Calculated properties

Nb2CSb [R-3m] was studied in MS1, where its mean density of states in a window of roughly ±0.2 eV centred on E_F equals 0.683 states/eV per atom and its mean Fermi velocity ⟨v_F⟩ equals 4.438 10⁵ m/s.